Computed values

(101)-oriented Ni1 Ru4 Y5 surface in P4/mmm, 13.2 Å thick layer by r²SCAN+rVV10 -> work function 3.30 eV
AgCu2Al in Pm by WC -> N(E) within ~0.4 eV of E$_{F}$ 0.280 states/eV per atom
In1 La2 in Pnma by SevenNet-0 (machine-learned potential) -> ΔH$_{f}$ -0.40 eV per atom
Rh2Zn in I4/mmm, (001) surface, 16.4 Å film by r²SCAN+rVV10 (remark: doubtful: it includes the strain energy of another functional's geometry) -> surface energy γ 3.13 J/m^2
Pd1 Rh2 Se4 in I4$_{1}$/amd, neutral V$_{Pd}$ center, 28 atoms/cell by SCAN -> N(E) within ~0.4 eV of E$_{F}$ 0.526 states/eV per atom
Ba2IrCuS5O in Cm by PBEsol -> ⟨d$_{NN}$⟩ for O 1.850 angstrom, ⟨d$_{NN}$⟩ for S 2.252 angstrom
Br6 Na1 Rb1 Te1 in P312 by HSE12 -> computed largest gap near E$_{F}$ 3.703 eV, computed HOMO-LUMO energy gap ΔE$_{HL}$ 3.703 eV
Cu6 Fe1 Pd5 in Immm by EAM (force field) -> cell volume per atom 13.2 Å³ per atom
Se6 V1 Zr2 in R$\bar{3}$, two-dimensional structure, 1-layer slab by BEEF-vdW (remark: doubtful: it includes the strain energy of another functional's geometry) -> ΔH$_{f}$ -1.00 eV per atom
AgAu3Sn in C2/c, neutral Ag vacancy, 30-atom cell, from the pure elements by SG4 (remark: doubtful: it includes the strain energy of another functional's geometry) -> E$_{form}$ 0.58 eV
ceria (CeO$_{2}$) in Fm$\bar{3}$m, (111) surface, 9.3 Å thick layer by HSE06 -> surface energy γ 0.79 J/m^2; vs expt.: CeO2 (Fm-3m): mean surface energy 0.86 J/m² (surface enthalpy, hydrated surface, averaged over facets, calorimetry on nanoparticles)
(110)-oriented Al2 Se3 surface in Imm2, 18.1 Å thick layer by TASK -> EA 3.34 eV